Simulation summary

[r²SCAN] Y8GaSb3Te4 [R-3m], neutral Te vacancy (site 2 of 2), 32-atom cell, from the pure elements: E_f = 4.30 eV
[r²SCAN] bismuth selenobromide (BiSeBr), neutral V_Se defect in a sheet, 36-atom cell, from the pure elements: E_f = 2.14 eV
[r²SCAN] Au₃InGaSn [P2₁/m, No. 11], neutral Sn_Ga defect, 24-atom cell, from the pure elements: E_f = 0.41 eV
[r²SCAN] La₈As₃P₃N [R-3m, No. 166], neutral V_As defect, 30-atom cell, from the pure elements: E_f = 3.63 eV